1. product complex of the gas-phase reaction Zr(N(CH3)2)4 + cyclo[NHSiH2NHSiH2] → Zr(cyclo[NSiH2NHSiH2])(N(CH3)2)3 + HN(CH3)2, singlet; second reactant: a molecular model of a silazane ring of two Si; surface modeled: silicon nitride: PW6B95-D3(BJ)//ωB97X-D3(BJ) (remark: not checked against measurements; a structure keeps a stray imaginary mode) ΔH_298 with respect to the isolated reactants -99.0 kJ/mol
2. 4H-SiC (space group P63mc), F on C's site next to P on C's site, 4H polytype, charge +2, on the C site with 4 Si at 1.89 Å: r²SCAN (remark: such values missed their lab check; the frozen core may make Si's shifts 10 to 20% too large) Si 2p binding energy shift relative to defect-free bulk in the initial-state approximation (single atom 3.7 Å from the defect centre) 0.75 eV, Si 2p binding energy shift relative to defect-free bulk in the initial-state approximation (single atom 4.2 Å from the defect centre) 0.72 eV
3. Hf–N bond cleavage in Hf(OH)3-NH2 (a cluster model of an oxidized hafnium nitride surface) by OH⁻ in aqueous solution, 3 further explicit waters, etchant at 1 mol/L, hydrolysis: ωB97M-V/C-PCM//B3LYP-D4 (remark: this method missed its lab check; the change with temperature is unreliable; the metal has fewer neighbors than in many solids, so may react far more easily than its film; the metal may hold too few waters; ωB97M-V's barriers on metals are below measured ones) log10 of the Eyring rate constant per bond (s⁻¹) at 80 °C and 1 M etchant 5.2
4. additional F atom in a-Ru50Ta50, mean over cells, most stable site half filled in equilibrium with ideal F2 gas: RPBE on rescaled r²SCAN geometries (remark: not checked against measurements; a learned potential made the glass) base-10 logarithm of the gas pressure in bar at 25 °C -42.2, base-10 logarithm of the gas pressure in bar at 100 °C -32.0, base-10 logarithm of the gas pressure in bar at 400 °C -14.0
5. reduced-density amorphous InGaZnO4 (ρ = 5.24 g cm⁻³), Zn atom (with a share of the trapped electrons; neighbours O at 1.92 and 1.94 Å; nearest metal Ga at 2.55 Å; 1.4 Å from the defect) at an O vacancy (charge 0; the missing O was bonded to 1 Ga and 2 Zn; nearest metals Zn at 1.4 Å, Zn at 1.6 Å, Ga at 1.6 Å, Zn at 3.5 Å and Ga at 3.6 Å): r²SCAN (remark: a learned potential made the glass) sphere-projected s population difference for the same atom (defective minus defect-free) 0.05
6. Si3Ge (P-4m2 phase) in which phosphorus substitutes for 0.694% of the silicon (2.5×10²⁰ P atoms per cubic centimeter), ordered alloy, periodic array of neutral dopants, site beside 4 Si, at the undoped r2SCAN lattice, site symmetry -42m, no spin-orbit coupling: TASK on r²SCAN geometries (remark: not checked against measurements; another form is close in energy, and other methods may prefer it) rigid-band EF − E_CBM of the pure host at equal electron concentration 0.297 eV, DOS at the Fermi level in the rigid-band approximation (undoped host, same electron density) 2.2e+21 per eV per cm³
7. the gas-phase dissociation SiH3(OSiMe3)⁺ → SiH2(OSiMe3) + H⁺: ωB97M-V//ωB97X-D3(BJ) (remark: not checked against measurements) dissociation energy at 0 K 8.08 eV
8. gas-phase reaction WCl5 + Si(NH2)3 → WCl4 + SiCl(NH2)3, second reactant: a molecular model of a K centre, which is a threefold Si with an unpaired electron; surface modeled: silicon nitride: ωB97X-D3(BJ) first reactant's reacting W–Cl bond length 2.30 Å, MBO of the reacting W–Cl bond in reactant 1 1.10, q(W) (Hirshfeld, reactant 1) 0.51 e
9. reaction Ir(cod)(Cp)* → Ir(cod)* + (Cp)* on Ir(211), cod: 1,5-cyclooctadiene: r²SCAN+rVV10//rev-vdW-DF2 (remark: the same calculation in rev-vdW-DF2 missed its lab check; the path may rise further; only an estimate, as no saddle converged) activation energy from the adsorbed reactant 0.64 eV, apparent activation energy relative to the gas-phase reactant -1.98 eV
10. isolated neutral Se–Bi diatomic system, lowest electronic state found, the interaction energy over the bare nuclei's repulsion: scalar-relativistic r²SCAN (remark: not checked against measurements) screening function Φ(R = 0.35 Å) 0.0834, screening function Φ(R = 0.4 Å) 0.0659, screening function Φ(R = 0.45 Å) 0.0524, screening function Φ(R = 0.5 Å) 0.0415, screening function Φ(R = 0.6 Å) 0.0269, screening function Φ(R = 0.7 Å) 0.0183
11. a-SiO2 (4.1 OH/nm²), reaction O-H* + SiH2(NEt2)2 → O-SiH(NEt2)2* + H2 (SiH2(NEt2)2 = bis(diethylamino)silane), 1.45 nm² cell: optB88-vdW//r²SCAN+rVV10 (remark: r2SCAN+rVV10 missed its lab check on barriers; one patch of a glass that a learned potential made; the slab has a lower form) ΔETS (vs. separated reactants) -0.02 eV
12. Si-alloyed polar Pca2₁ ZrO2 with Si on 6.25% of cation sites, (111) film at -1% biaxial strain, one quasi-random Zr30Si2O64 cell, lowest unconstrained path found for polarization reversal in 32 formula units: r²SCAN+rVV10 (remark: not checked against measurements; the path passes a structure below both polar states) ferroelectric switching barrier 2.8 meV per formula unit
13. gaseous triethylarsine (AsEt3), As atom (bonded to 3 C), isolated molecule: HSE06 ΔSCF on r²SCAN+rVV10 geometries (remark: its lab check passed, but lacked some of these elements; its calibration, in a metal, may not carry over) As 3d5/2 core-electron binding energy (CEBE) relative to vacuum after calibration to a single measured line 47.28 eV
14. Si–O bond cleavage in the hafnium silicate cluster model Si(OH)3–OHf(OH)3 by F⁻ in aqueous solution, 3 further explicit waters, etchant at 1 mol/L, associative path: ωB97M-V/C-PCM//B3LYP-D4 (remark: this method missed its lab check; the metal has fewer neighbors than in many solids, so may react far more easily than its film; the metal may hold too few waters; forms with a further bridge, which can be much lower, were left out) free energy of activation ΔG_act (25 °C, max. rise from reactants or any prior minimum) 72.2 kJ/mol, log10 of the Eyring rate constant per bond (s⁻¹) at 25 °C and 1 M etchant 0.1
15. one Sn atom on a free-standing trigonal-prismatic (1H) WS2 monolayer missing two adjacent S atoms from its upper face: RPBE on r²SCAN+rVV10 geometries (remark: the same calculation in r2SCAN+rVV10 missed its lab check) Eb at the lowest-energy site, relative to the free atom (positive = bound) 2.20 eV, transition-state energy for penetration relative to the free atom 3.38 eV, energy relative to an adatom on the pristine sheet at its deepest site -1.73 eV, ΔETS for passing through the sheet (ref. adatom on pristine sheet) 3.85 eV
16. a-Al2O3 (7.2 OH/nm²), reaction O-H* + MoO2Cl2 → O-MoO2Cl* + HCl at a full inhibitor layer of 1-octanethiol (bound by OctSH + OH* → C8H17S* + H2O; 4.5 per nm²), 1.11 nm² cell, gas at 10 Pa: transition-state theory on optB88-vdW//r²SCAN+rVV10 (remark: not checked against measurements; an unconfirmed saddle; one patch of a glass that a learned potential made; the slab has a lower form; with estimated vibrations) lg(k/s⁻¹) for the reaction starting from the adsorbed state, 400 °C -1.6